Calculated properties

r²SCAN predicts that Ag substituting for Zn (site 1 of 3) in CaZn11 [I41/amd] (1 in 22) has a substitution energy E_sub of -0.2 eV.
r2SCAN+D3(BJ)-ATM predicts that a Bi atom occupying a Pt lattice site (site 1 of 2) in TiPt4Se10 [P-3m1, no. 164] (site fraction 1/12) (remark: doubtful: it includes the strain energy of another functional's geometry) has a substitution energy E_sub of 1.3 eV.
MACE-MPA-0 (machine-learned potential) gives Ni4Al [Imma, no. 74] an E_f of -0.3 eV per atom.
r2SCAN+rVV10 gives an Au atom occupying a Ge lattice site in chalcopyrite CdGeP2 (site fraction 1/10) (remark: doubtful: it includes the strain energy of another functional's geometry) a substitution energy E_sub of 2.2 eV.
GGA-PBEsol gives Nb5Mo3 [P4/mmm] a lowest zone-center optical phonon frequency (negative if imaginary) of 59.21 cm^-1.
HSE06+D3(BJ) predicts that an I atom occupying a S lattice site (site 4 of 4) in V2TaMoS8 [P-6m2, no. 187] (site fraction 1/24) has a DOS near E_F (about ±0.4 eV) of 0.156 states/eV per atom, a spin polarization near E_F of -7.74 %, a net spin magnetic moment per cell of 6.919 μ_B and a maximum local spin moment of 1.148 μ_B.
LAK gives a neutral Ti vacancy in CrTiHfN3 [P3m1] (24-atom cell, from the pure elements) (remark: not the ground state; doubtful: it includes the strain energy of another functional's geometry) a defect formation enthalpy ΔH_f of 1.9 eV.
r2SCAN+rVV10 gives a (0001)-oriented Rh2NiAl4 surface [R-3m, no. 166] (13.3-Å-thick slab) a surface energy per unit area of 1.8 J/m^2.
PBEsol+D3(BJ) gives a neutral S vacancy (site 4 of 7) in ordered Cd0.125Zn0.875S0.875Se0.125 [Pm, no. 6] (32-atom supercell, elemental reference states) (remark: doubtful: it includes the strain energy of another functional's geometry) a defect formation enthalpy ΔH_f of 4.5 eV.
r2SCAN+D3(BJ) predicts that Y3ScAl2N6 [C2/m, no. 12] (remark: doubtful: it includes the strain energy of another functional's geometry) has an E_f of -1.7 eV per atom.
PET-OMat-S (machine-learned potential) predicts that Tl2Pd3Se4 [Fmmm, no. 69] (remark: without LO-TO splitting) has a maximum zone-center phonon frequency (no LO-TO splitting) of 241 cm^-1.
LDA gives an As atom occupying a Te lattice site (next to 3 Ta) in TaW3Se6Te2 [P3m1, no. 156] (site fraction 1/6) a DOS near E_F (about ±0.4 eV) of 0.272 states/eV per atom.
r2SCAN+rVV10 gives a neutral Al vacancy (site 2 of 3) in PtNi5Al6 [P4/mmm, no. 123] (48-atom supercell, elemental reference states) a defect formation enthalpy ΔH_f of 1.9 eV.
LDA gives a neutral Ge-on-Si antisite (site 4 of 7) in GeSi13 [P1, no. 1] (42-atom supercell, Ge-rich conditions) (remark: doubtful: it includes the strain energy of another functional's geometry) a defect formation enthalpy ΔH_f of 0.0 eV.
DSH gives Ba2LaNbO6 [R-3, no. 148] a calculated widest band gap in the vicinity of the Fermi level of 5.561 eV and a calculated energy gap between occupied and unoccupied states of 5.561 eV.
HSE06 predicts that Lu substituting for Sc (next to 3 La and 9 Sc) in La2Sc3 [R-3m] (1 in 21) (remark: doubtful: it includes the strain energy of another functional's geometry) has a substitution energy E_sub of -0.1 eV.
HSE06 predicts that a Cl atom occupying a Te lattice site in ordered CdSe0.5Te0.5 [P3m1, no. 156] (site fraction 1/9) (remark: doubtful: it includes the strain energy of another functional's geometry) has a substitution energy E_sub of 0.3 eV.
GGA-PBEsol predicts that a Ce atom occupying a W lattice site in wolframite NiWO4 (site fraction 1/4) (remark: not the ground state) has an a-axis lattice constant of 4.557 angstrom, a unit-cell parameter b of 5.523 angstrom, a c-axis lattice parameter of 5.068 angstrom, an average distance from the dopant site to its 6 nearest neighbors of 2.231 angstrom and a ΔV/V (per-atom volumes) of 2.206 %.
r²SCAN gives a neutral Al vacancy in W5AlN6 [P3m1] (48-atom cell) a mean outward relaxation of the nearest neighbours around the defect of 0.145 angstrom and a maximum displacement of a host atom from its unrelaxed position of 0.302 angstrom.
CAM-B3LYP predicts that MgAgInSe2S [Cm, no. 8] (remark: doubtful: it includes the strain energy of another functional's geometry) has an E_mix (ref. MgAgInSe3 and MgAgInS3, both Cm) of 13.26 meV/atom.
PET-OMat-S (machine-learned potential) gives ordered Sr0.5Ca0.5Au2Al [C2/m, no. 12] a volume of 23 Å3/atom.
HSE06 predicts that a (001)-oriented IrNiO4 surface [P2/c, no. 13] (10.0-Å-thick slab) has a maximum local spin moment of 1.601 μ_B.
GGA-PBEsol gives a neutral La vacancy in LaAuCu4 [F-43m] (24-atom cell, from the pure elements) (remark: doubtful) a defect formation enthalpy ΔH_f of 3.7 eV.
r²SCAN gives a neutral Cl vacancy in CsMnBiCl6 [P312, no. 149] (27-atom supercell, elemental reference states) a defect formation enthalpy ΔH_f of 2.9 eV.